Simulation summary

At the ωB97M-V//r2SCAN+rVV10 level, SiF4 adsorbed on amorphous Si3N4 with 4.3 NH2 and 4.3 NH per nm² (coverage 0.86 per nm², reacted: split into SiF3 (on N) and F (on Si), 1 Si-F bond opened) (remark: not checked against measurements; one small patch, and a learned potential made the glass; the surface is metastable, as it has a lower form; other products may be lower) shows a reactive adsorption energy relative to the gas-phase molecule (negative = exothermic) of -1.25 eV.
According to rev-vdW-DF2, Ni(PF3)4 adsorbed on bare Cu(111) (coverage 1.14 per nm², reacted: split into NiP3F9 (on Cu) and PF3 (on Cu), 1 Ni-P bond opened) (remark: the same calculation in r2SCAN+rVV10 missed its lab check; other products may be lower) has a reactive adsorption energy relative to the gas-phase molecule (negative = exothermic) of -1.29 eV.
At the RPBE-D3//r2SCAN+rVV10 level, Si(100)-(2×1) with one H on each dimer atom and adsorbed CH₂ (coverage 0.85 per nm², reacted: CH3 (with H from the surface, on Si)) (remark: not checked against measurements; other products may be lower) shows a reactive adsorption energy relative to the gas-phase molecule (negative = exothermic) of -4.76 eV.
At the rev-vdW-DF2 level, SiH₃Cl on an otherwise clean Mo(110) surface (coverage 0.89 per nm², reacted: split into SiH2 (on Mo), H (on Mo) and Cl (on Mo), 1 Si-H and 1 Si-Cl bonds opened) (remark: the same calculation in r2SCAN+rVV10 missed its lab check; other products may be lower) shows a reactive adsorption energy relative to the gas-phase molecule (negative = exothermic) of -3.95 eV.
According to rev-vdW-DF2//r2SCAN+rVV10, MoF₆ on H-terminated Si₀.₅Ge₀.₅(100)-(2×1), with one H per dimer atom (coverage 0.82 per nm², reacted: split into MoF4 (on Si) and 2 × F (on Si), 2 Mo-F bonds opened) (remark: not checked against measurements; one random arrangement of the alloy; other products may be lower) has a reactive adsorption energy relative to the gas-phase molecule (negative = exothermic) of -1.12 eV.
At the RPBE-D3//r2SCAN+rVV10 level, SiMe3Cl adsorbed on hydroxylated monoclinic HfO2(001), with 7.6 bridging OH per nm² (coverage 0.95 per nm², reacted: split into SiC3H9 (on O) and Cl (on Hf), 1 Si-Cl bond opened) (remark: not checked against measurements; other products may be lower) shows a reactive adsorption energy relative to the gas-phase molecule (negative = exothermic) of -0.94 eV.
According to r2SCAN+rVV10, atomic H adsorbed on Ge(110), with one H on each top Ge atom (coverage 0.74 per nm², reacted: H2 (with H from the surface, unbound)) (remark: not checked against measurements; other products may be lower) has a reactive adsorption energy relative to the gas-phase molecule (negative = exothermic) of -1.53 eV.
According to RPBE-D3//r2SCAN+rVV10, adsorbed HfCl₄ on a bare α-Al₂O₃ (0001) surface (coverage 0.73 per nm², reacted: split into HfCl3 (on Al and O) and Cl (on Al), 1 Hf-Cl bond opened) (remark: not checked against measurements; other products may be lower) has a reactive adsorption energy relative to the gas-phase molecule (negative = exothermic) of -4.03 eV.
At the rev-vdW-DF2//r2SCAN+rVV10 level, hexafluoroacetylacetone (enol) adsorbed on hydroxylated monoclinic ZrO2(-111), with 4.5 bridging OH per nm² (coverage 0.75 per nm², reacted: split into C5HO2F6 (on Zr) and H (on O), 1 O-H bond opened) (remark: not checked against measurements; other products may be lower) shows a reactive adsorption energy relative to the gas-phase molecule (negative = exothermic) of -1.67 eV.
At the r2SCAN+rVV10 level, H₂O₂ on clean Ta-terminated θ-TaN(0001) (coverage 1.12 per nm², reacted: split into 2 × OH (on Ta), 1 O-O bond opened) (remark: this method missed its lab check; the surface is metastable, as it has a lower form) shows a reactive adsorption energy relative to the gas-phase molecule (negative = exothermic) of -9.04 eV.
At the rev-vdW-DF2 level, Hf(NMe2)4 adsorbed on TiN(111), with a full layer of O in the places of the next N, and H on one O in three (coverage 0.62 per nm², reacted: HfC8H27N4 (with H3 from the surface, on O)) (remark: not checked against measurements; an idealized termination; other products may be lower) shows a reactive adsorption energy relative to the gas-phase molecule (negative = exothermic) of -2.78 eV.
At the r2SCAN+rVV10 level, SiH3 adsorbed on bare Ru(0001) (coverage 0.99 per nm², reacted: split into SiH (on Ru) and 2 × H (on Ru), 2 Si-H bonds opened) (remark: this method missed its lab check; other products may be lower) shows a reactive adsorption energy relative to the gas-phase molecule (negative = exothermic) of -4.73 eV.
At the r2SCAN+rVV10 level, adsorbed XeF₂ on clean InP(110) (coverage 0.68 per nm², reacted: split into Xe (unbound), F (on P) and F (on In), 2 Xe-F bonds opened) (remark: this method missed its lab check; other products may be lower) shows a reactive adsorption energy relative to the gas-phase molecule (negative = exothermic) of -5.10 eV.
According to r2SCAN+rVV10, HBr on unpassivated CoSi₂(111), Si-Co-Si trilayer-terminated (coverage 0.91 per nm², reacted: split into Br (on Co and Si) and H (on Co), 1 Br-H bond opened) (remark: not checked against measurements; other products may be lower) has a reactive adsorption energy relative to the gas-phase molecule (negative = exothermic) of -2.00 eV.
According to rev-vdW-DF2//r2SCAN+rVV10, MoF₆/a-InGaZnO₄ with 6.9 surface OH groups per nm² (coverage 0.86 per nm², reacted: MoOF6 (with O from the surface, on In and Zn)) (remark: not checked against measurements; one small patch, and a learned potential made the glass; the surface is metastable, as it has a lower form; other products may be lower) has a reactive adsorption energy relative to the gas-phase molecule (negative = exothermic) of -1.84 eV.
According to rev-vdW-DF2//r2SCAN+rVV10, WF₆ adsorbed on an α-cristobalite SiO₂(101) slab carrying 4.9 Si-CH₃ per nm² (coverage 0.61 per nm², reacted: split into WCH3F5 (with CH3 from the surface, unbound) and F (on Si), 1 W-F bond opened) (remark: not checked against measurements; other products may be lower) has a reactive adsorption energy relative to the gas-phase molecule (negative = exothermic) of -0.13 eV.
At the ωB97M-V//r2SCAN+rVV10 level, In(NMe2)3 adsorbed on hydroxylated wurtzite ZnO(10-10), with 3.0 terminal OH, 3.0 bridging OH and 3.0 H2O per nm² (coverage 0.75 per nm², reacted: InC6H20N3O (with H2O from the surface, on O and Zn)) (remark: not checked against measurements; counts from the monomer, though the vapour can be largely dimers; other products may be lower) shows a reactive adsorption energy relative to the gas-phase molecule (negative = exothermic) of -2.66 eV.
According to RPBE-D3//r2SCAN+rVV10, Ti(NMe2)4 adsorbed on bare anatase TiO2(101) (coverage 0.52 per nm², reacted: split into TiC6H18N3 (on O and Ti) and C2H6N (on Ti), 1 Ti-N bond opened) (remark: not checked against measurements; other products may be lower) has a reactive adsorption energy relative to the gas-phase molecule (negative = exothermic) of -2.21 eV.
According to rev-vdW-DF2//r2SCAN+rVV10, AlMe2Cl adsorbed on bare rutile GeO2(110) (coverage 0.93 per nm², reacted: split into AlCH3Cl (on O) and CH3 (on Ge), 1 Al-C bond opened) (remark: not checked against measurements; depends on the slab's thickness; counts from the monomer, though the vapour can be largely dimers; other products may be lower) has a reactive adsorption energy relative to the gas-phase molecule (negative = exothermic) of -3.55 eV.
According to vdW-DF2, Hf(MeCp)2Me(OMe) adsorbed on bare β-Mo2N(001) (coverage 0.69 per nm², reacted: split into HfC13H17O (on Mo) and CH3 (on Mo), 1 Hf-C bond opened) (remark: the same calculation in r2SCAN+rVV10 missed its lab check; the surface is metastable, as it has a lower form; other products may be lower) has a reactive adsorption energy relative to the gas-phase molecule (negative = exothermic) of -1.10 eV.
At the rev-vdW-DF2//r2SCAN+rVV10 level, SiH₂Cl₂ on a GaN(0001) slab with OH on three out of four top Ga atoms and H₂O on the others (coverage 0.95 per nm², reacted: split into SiOH3Cl (with OH from the surface, unbound) and Cl (on Ga), 1 Si-Cl bond opened) (remark: not checked against measurements; the slab has an unscreened polarization field; the surface is metastable, as it has a lower form; other products may be lower) shows a reactive adsorption energy relative to the gas-phase molecule (negative = exothermic) of -1.02 eV.
According to r2SCAN+rVV10, CH2F2 adsorbed on bare NiSi(010), in the setting Pnma, whose b is the shortest axis (coverage 0.89 per nm², reacted: split into CH2F (on Si) and F (on Si), 1 C-F bond opened) (remark: not checked against measurements; the thin slab distorts; the surface is metastable, as it has a lower form; other products may be lower) has a reactive adsorption energy relative to the gas-phase molecule (negative = exothermic) of -2.95 eV.
According to r2SCAN+rVV10, AlMe2Cl adsorbed on bare tetragonal SrTiO3(001), TiO2-ended (coverage 0.83 per nm², reacted: split into AlCH3 (on O and Sr), CH3 (on Ti) and Cl (on Ti), 1 Al-C and 1 Al-Cl bonds opened) (remark: not checked against measurements; the real surface's reconstruction is left out; counts from the monomer, though the vapour can be largely dimers; other products may be lower) has a reactive adsorption energy relative to the gas-phase molecule (negative = exothermic) of -3.47 eV.
According to r2SCAN+rVV10, ZnMe2 adsorbed on hydroxylated bixbyite In2O3(111), with 3.4 bridging OH per nm² (coverage 0.56 per nm², reacted: split into ZnCH3 (on O) and CH3 (on O), 1 Zn-C bond opened) (remark: not checked against measurements; electrons probably enter the slab's conduction band, so it's sensitive to the cell and method; other products may be lower) has a reactive adsorption energy relative to the gas-phase molecule (negative = exothermic) of -1.19 eV.